DFT results

[transition-state theory on r²SCAN+rVV10] α-cristobalite SiO₂(101) with single silanols (one OH per surface Si) at 4.9 per nm², reaction CoCp(CO)2 → Co(C5H5)(CO)* + CO (neutral ligand's displacement), 1.63 nm² slab cell (remark: not checked against measurements; the products lie above the transition state): log rate (base 10, s⁻¹ per free site) with the gas at 1 Torr as the initial state, at 100 °C = -14.6, log rate (base 10, s⁻¹ per free site) with the gas at 1 Torr as the initial state, at 200 °C = -11.3, log rate (base 10, s⁻¹ per free site) with the gas at 1 Torr as the initial state, at 300 °C = -9.2, log rate (base 10, s⁻¹ per free site) with the gas at 1 Torr as the initial state, at 400 °C = -7.6, log10 of the surface reaction rate constant in s⁻¹, starting from the adsorbed state, at 100 °C = -11.5, log10 of the surface reaction rate constant in s⁻¹, starting from the adsorbed state, at 200 °C = -6.2
[ωB97M-V/SMD//B3LYP-D4] aqueous cleavage of the Si-O bond of Si(OSi(OH)3)(OH)2-OSi(OH)3 (a cluster model of SiO2) by water (helped by H3PO4), 1 M etchant, 3 more waters treated explicitly, associative channel (remark: this method missed its lab check): ΔG(separated reactants → reactant complex) at 25 °C = 7.4 kJ mol⁻¹, ΔG_IM relative to the sum of the isolated reactants (adduct intermediate, T = 25 °C) = 53.7 kJ mol⁻¹, Gibbs free energy of TS2 (Si–O bond cleavage with 2 H transfers) relative to the separated reactants at 25 °C = 79.0 kJ mol⁻¹, Gibbs free energy change from the separated reactants to the product complex at 25 °C = 19.4 kJ mol⁻¹